Simulation summary

| Crystal | Space group | System | Method | Remark | Result |
|---|---|---|---|---|---|
| BN | F-43m | C on B's site next to interstitial H, charge -1, spin 1/2, about Cs symmetry, nucleus: C with 1 H at 1.03 Å and 2 N at 1.44 Å, part of the defect and with the most spin | HSE06 hybrid DFT | this charge is never the stable one | isotropic ¹³C hyperfine coupling a 565 MHz; axial ¹³C hyperfine coupling b (A∥ = a + 2b) 43.5 MHz; net spin on the atom (in its Voronoi cell) 0.452 electrons; net s spin on the atom (in its PAW sphere) 0.080 electrons; net p spin on the atom (in its PAW sphere) 0.247 electrons |
| Ni2Al3 | P-3m1 | F at a vacancy of Ni near Ni on Al's site, replacing one 2d Al atom | DFT (PBEsol) | not checked against measurements | formation energy relative to that of off-center F on Al's site, at the 2d Al site -0.52 eV |